First-principles data

Compound  Space group  Method  Result
YMgPd  P-62m  DFT-r2SCAN  plasma energy (a) 2.8 eV; plasma energy (c) 4.2 eV
LaAlTe3  C2/m  r2SCAN+rVV10  rms displacement at 298 K (La, a) 0.118 Å; rms displacement at 298 K (La, b) 0.110 Å; rms displacement at 298 K (La, c) 0.110 Å; rms displacement at 298 K (Al, a) 0.114 Å; rms displacement at 298 K (Al, b) 0.106 Å; rms displacement at 298 K (Al, c) 0.138 Å